Formula  System  Theory  Remark  Result
gaseous SiF2Cl  name: chlorodifluorosilyl radical  G0W0@ωB97X-D3(BJ)//ωB97X-D3(BJ)  not checked against measurements  binding energy of occupied level 13 (counted from the highest, with levels of like energy grouped) 37.9 eV; binding energy of occupied level 14 (counted from the highest, with levels of like energy grouped) 38.4 eV
gaseous W(tBu)F5  name: (tert-butyl)pentafluorotungsten  G0W0@ωB97X-D3(BJ)//ωB97X-D3(BJ)  not checked against measurements  binding energy of occupied level 13 (counted from the highest, with levels of like energy grouped) 16.9 eV; binding energy of occupied level 14 (counted from the highest, with levels of like energy grouped) 17.3 eV; binding energy of occupied level 15 (counted from the highest, with levels of like energy grouped) 17.9 eV; binding energy of occupied level 16 (counted from the highest, with levels of like energy grouped) 18.3 eV; binding energy of occupied level 17 (counted from the highest, with levels of like energy grouped) 18.9 eV; binding energy of occupied level 18 (counted from the highest, with levels of like energy grouped) 22.9 eV
gaseous TiCl4(thf)  name: tetrachloro(tetrahydrofuran)titanium  G0W0@ωB97X-D3(BJ)//ωB97X-D3(BJ)  not checked against measurements  binding energy of occupied level 13 (counted from the highest, with levels of like energy grouped) 13.6 eV; binding energy of occupied level 14 (counted from the highest, with levels of like energy grouped) 14.1 eV; binding energy of occupied level 15 (counted from the highest, with levels of like energy grouped) 15.2 eV; binding energy of occupied level 16 (counted from the highest, with levels of like energy grouped) 15.9 eV; binding energy of occupied level 17 (counted from the highest, with levels of like energy grouped) 16.0 eV; binding energy of occupied level 18 (counted from the highest, with levels of like energy grouped) 18.0 eV
gaseous Pd(OH)2  name: dihydroxopalladium  G0W0@ωB97X-D3(BJ)//ωB97X-D3(BJ)  not checked against measurements  binding energy of occupied level 13 (counted from the highest, with levels of like energy grouped) 17.3 eV; binding energy of occupied level 14 (counted from the highest, with levels of like energy grouped) 29.6 eV; binding energy of occupied level 15 (counted from the highest, with levels of like energy grouped) 30.2 eV
gaseous Hf(CF3)Cl3  name: trichloro(trifluoromethyl)hafnium  G0W0@ωB97X-D3(BJ)//ωB97X-D3(BJ)  not checked against measurements  binding energy of occupied level 13 (counted from the highest, with levels of like energy grouped) 25.3 eV; binding energy of occupied level 14 (counted from the highest, with levels of like energy grouped) 37.7 eV; binding energy of occupied level 15 (counted from the highest, with levels of like energy grouped) 40.0 eV
gaseous Co(MeCp)  name: (methylcyclopentadienyl)cobalt  G0W0@ωB97X-D3(BJ)//ωB97X-D3(BJ)  not checked against measurements  binding energy of occupied level 13 (counted from the highest, with levels of like energy grouped) 13.2 eV; binding energy of occupied level 14 (counted from the highest, with levels of like energy grouped) 14.3 eV; binding energy of occupied level 15 (counted from the highest, with levels of like energy grouped) 14.3 eV; binding energy of occupied level 16 (counted from the highest, with levels of like energy grouped) 16.3 eV; binding energy of occupied level 17 (counted from the highest, with levels of like energy grouped) 17.1 eV; binding energy of occupied level 18 (counted from the highest, with levels of like energy grouped) 17.5 eV
gaseous Ni(CO)(PMe3)  name: carbonyl(trimethylphosphine)nickel  G0W0@ωB97X-D3(BJ)//ωB97X-D3(BJ)  not checked against measurements  binding energy of occupied level 13 (counted from the highest, with levels of like energy grouped) 18.3 eV; binding energy of occupied level 14 (counted from the highest, with levels of like energy grouped) 22.9 eV; binding energy of occupied level 15 (counted from the highest, with levels of like energy grouped) 24.8 eV; binding energy of occupied level 16 (counted from the highest, with levels of like energy grouped) 33.6 eV
gaseous RhHF2  name: difluorohydridorhodium  G0W0@ωB97X-D3(BJ)//ωB97X-D3(BJ)  not checked against measurements  binding energy of occupied level 13 (counted from the highest, with levels of like energy grouped) 16.2 eV; binding energy of occupied level 14 (counted from the highest, with levels of like energy grouped) 16.4 eV; binding energy of occupied level 15 (counted from the highest, with levels of like energy grouped) 16.9 eV; binding energy of occupied level 16 (counted from the highest, with levels of like energy grouped) 17.3 eV; binding energy of occupied level 17 (counted from the highest, with levels of like energy grouped) 35.4 eV; binding energy of occupied level 18 (counted from the highest, with levels of like energy grouped) 36.1 eV
gaseous IrCl2  name: iridium dichloride  G0W0@ωB97X-D3(BJ)//ωB97X-D3(BJ)  not checked against measurements  binding energy of occupied level 13 (counted from the highest, with levels of like energy grouped) 25.0 eV; binding energy of occupied level 14 (counted from the highest, with levels of like energy grouped) 25.7 eV
gaseous W(CO)5(py)  name: pentacarbonyl(pyridine)tungsten  G0W0@ωB97X-D3(BJ)//ωB97X-D3(BJ)  not checked against measurements  binding energy of occupied level 13 (counted from the highest, with levels of like energy grouped) 15.0 eV; binding energy of occupied level 14 (counted from the highest, with levels of like energy grouped) 15.2 eV; binding energy of occupied level 15 (counted from the highest, with levels of like energy grouped) 15.3 eV; binding energy of occupied level 16 (counted from the highest, with levels of like energy grouped) 15.8 eV; binding energy of occupied level 17 (counted from the highest, with levels of like energy grouped) 16.0 eV; binding energy of occupied level 18 (counted from the highest, with levels of like energy grouped) 17.1 eV
gaseous Ge(vinyl)3  name: trivinylgermanium  G0W0@ωB97X-D3(BJ)//ωB97X-D3(BJ)  not checked against measurements  binding energy of occupied level 13 (counted from the highest, with levels of like energy grouped) 24.1 eV
gaseous Mo(CO)(PH3)  name: carbonyl(phosphine)molybdenum  G0W0@ωB97X-D3(BJ)//ωB97X-D3(BJ)  not checked against measurements; a ground state's spin is unsure  binding energy of occupied level 13 (counted from the highest, with levels of like energy grouped) 14.3 eV; binding energy of occupied level 14 (counted from the highest, with levels of like energy grouped) 16.6 eV; binding energy of occupied level 15 (counted from the highest, with levels of like energy grouped) 21.1 eV; binding energy of occupied level 16 (counted from the highest, with levels of like energy grouped) 31.7 eV
gaseous LaCl3(C2H4)  name: trichloro(ethylene)lanthanum  G0W0@ωB97X-D3(BJ)//ωB97X-D3(BJ)  not checked against measurements  binding energy of occupied level 13 (counted from the highest, with levels of like energy grouped) 27.2 eV
gaseous WOCl3  name: trichlorooxotungsten  G0W0@ωB97X-D3(BJ)//ωB97X-D3(BJ)  not checked against measurements  binding energy of occupied level 13 (counted from the highest, with levels of like energy grouped) 14.7 eV; binding energy of occupied level 14 (counted from the highest, with levels of like energy grouped) 14.8 eV; binding energy of occupied level 15 (counted from the highest, with levels of like energy grouped) 15.1 eV; binding energy of occupied level 16 (counted from the highest, with levels of like energy grouped) 25.2 eV; binding energy of occupied level 17 (counted from the highest, with levels of like energy grouped) 25.8 eV; binding energy of occupied level 18 (counted from the highest, with levels of like energy grouped) 29.2 eV
gaseous SnH2(NMe2)  name: (dimethylamido)dihydridotin  G0W0@ωB97X-D3(BJ)//ωB97X-D3(BJ)  not checked against measurements  binding energy of occupied level 13 (counted from the highest, with levels of like energy grouped) 15.5 eV; binding energy of occupied level 14 (counted from the highest, with levels of like energy grouped) 16.7 eV; binding energy of occupied level 15 (counted from the highest, with levels of like energy grouped) 17.0 eV; binding energy of occupied level 16 (counted from the highest, with levels of like energy grouped) 20.2 eV; binding energy of occupied level 17 (counted from the highest, with levels of like energy grouped) 23.0 eV; binding energy of occupied level 18 (counted from the highest, with levels of like energy grouped) 27.4 eV
gaseous Ir(MeCp)(CO)2  name: dicarbonyl(methylcyclopentadienyl)iridium  G0W0@ωB97X-D3(BJ)//ωB97X-D3(BJ)  not checked against measurements  binding energy of occupied level 13 (counted from the highest, with levels of like energy grouped) 15.0 eV; binding energy of occupied level 14 (counted from the highest, with levels of like energy grouped) 15.0 eV; binding energy of occupied level 15 (counted from the highest, with levels of like energy grouped) 15.1 eV; binding energy of occupied level 16 (counted from the highest, with levels of like energy grouped) 15.5 eV; binding energy of occupied level 17 (counted from the highest, with levels of like energy grouped) 15.9 eV; binding energy of occupied level 18 (counted from the highest, with levels of like energy grouped) 16.2 eV
gaseous Si(NMe2)(OMe)2  name: (dimethylamido)dimethoxosilicon  G0W0@ωB97X-D3(BJ)//ωB97X-D3(BJ)  not checked against measurements  binding energy of occupied level 13 (counted from the highest, with levels of like energy grouped) 15.2 eV; binding energy of occupied level 14 (counted from the highest, with levels of like energy grouped) 15.5 eV; binding energy of occupied level 15 (counted from the highest, with levels of like energy grouped) 15.7 eV; binding energy of occupied level 16 (counted from the highest, with levels of like energy grouped) 16.3 eV; binding energy of occupied level 17 (counted from the highest, with levels of like energy grouped) 16.4 eV; binding energy of occupied level 18 (counted from the highest, with levels of like energy grouped) 17.7 eV
gaseous Si(OMe)3(OiPr)  name: isopropoxytrimethoxysilane  G0W0@ωB97X-D3(BJ)//ωB97X-D3(BJ)  -  binding energy of occupied level 13 (counted from the highest, with levels of like energy grouped) 15.4 eV; binding energy of occupied level 14 (counted from the highest, with levels of like energy grouped) 15.5 eV; binding energy of occupied level 15 (counted from the highest, with levels of like energy grouped) 15.7 eV; binding energy of occupied level 16 (counted from the highest, with levels of like energy grouped) 16.6 eV; binding energy of occupied level 17 (counted from the highest, with levels of like energy grouped) 17.0 eV; binding energy of occupied level 18 (counted from the highest, with levels of like energy grouped) 18.0 eV
gaseous NbF4(NHMe)  name: tetrafluoro(methylamido)niobium  G0W0@ωB97X-D3(BJ)//ωB97X-D3(BJ)  not checked against measurements  binding energy of occupied level 13 (counted from the highest, with levels of like energy grouped) 22.6 eV; binding energy of occupied level 14 (counted from the highest, with levels of like energy grouped) 27.9 eV; binding energy of occupied level 15 (counted from the highest, with levels of like energy grouped) 35.5 eV; binding energy of occupied level 16 (counted from the highest, with levels of like energy grouped) 36.4 eV
gaseous AsO2  name: arsenic dioxide  G0W0@ωB97X-D3(BJ)//ωB97X-D3(BJ)  not checked against measurements  binding energy of occupied level 13 (counted from the highest, with levels of like energy grouped) 30.6 eV; binding energy of occupied level 14 (counted from the highest, with levels of like energy grouped) 31.5 eV
gaseous YPhCl2  name: dichloro(phenyl)yttrium  G0W0@ωB97X-D3(BJ)//ωB97X-D3(BJ)  not checked against measurements  binding energy of occupied level 13 (counted from the highest, with levels of like energy grouped) 16.0 eV; binding energy of occupied level 14 (counted from the highest, with levels of like energy grouped) 17.6 eV; binding energy of occupied level 15 (counted from the highest, with levels of like energy grouped) 19.6 eV; binding energy of occupied level 16 (counted from the highest, with levels of like energy grouped) 20.1 eV; binding energy of occupied level 17 (counted from the highest, with levels of like energy grouped) 23.6 eV; binding energy of occupied level 18 (counted from the highest, with levels of like energy grouped) 23.8 eV
gaseous Te(SiMe3)  name: (trimethylsilyl)tellurium  G0W0@ωB97X-D3(BJ)//ωB97X-D3(BJ)  not checked against measurements  binding energy of occupied level 13 (counted from the highest, with levels of like energy grouped) 22.3 eV; binding energy of occupied level 14 (counted from the highest, with levels of like energy grouped) 23.2 eV
gaseous Mo(NtBu)2Me2  name: bis(tert-butylimido)dimethylmolybdenum  G0W0@ωB97X-D3(BJ)//ωB97X-D3(BJ)  not checked against measurements  binding energy of occupied level 13 (counted from the highest, with levels of like energy grouped) 14.0 eV; binding energy of occupied level 14 (counted from the highest, with levels of like energy grouped) 15.1 eV; binding energy of occupied level 15 (counted from the highest, with levels of like energy grouped) 15.3 eV; binding energy of occupied level 16 (counted from the highest, with levels of like energy grouped) 15.5 eV; binding energy of occupied level 17 (counted from the highest, with levels of like energy grouped) 17.6 eV; binding energy of occupied level 18 (counted from the highest, with levels of like energy grouped) 21.3 eV
gaseous ClO3  name: chlorine trioxide  G0W0@ωB97X-D3(BJ)//ωB97X-D3(BJ)  not checked against measurements  binding energy of occupied level 13 (counted from the highest, with levels of like energy grouped) 34.0 eV; binding energy of occupied level 14 (counted from the highest, with levels of like energy grouped) 39.3 eV